Within r2SCAN+rVV10, monoclinic IrIn15Se16S8 in Cm is found to have a total magnetic moment per atom of 0.0 Bohr magnetons per atom.
orthorhombic GaAl4Sb5 (gallium aluminum antimonide) in Imm2 was studied in HSE06+D3, where its V/N equals 28 Å³ per atom.